Computed values

rigid-ion Morse (force field) predicts that a (100)-oriented surface of orthorhombic ordered Sn0.5Si0.5O2 (Pmn2_1, #31) (7.5 Å film) has a γ_surf of 1.94 J m-2.
PET-OMAD-S (machine-learned potential) predicts that a (001)-oriented surface of monoclinic Ta6Mo (C2/m, #12) (21.7 Å film) has a γ_surf of 2.95 J m-2.
PBEsol+D3(BJ) gives a (010)-oriented surface of orthorhombic Ga3As2Sb (Imm2, #44) (6.2 Å film) (remark: doubtful: it includes the strain energy of another functional's geometry) a γ_surf of 0.99 J m-2.
PET-OMat-S (machine-learned potential) gives the (101) surface of HfWO4 (P4/mmm) (5.8 Å film) a γ_surf of 1.03 J m-2.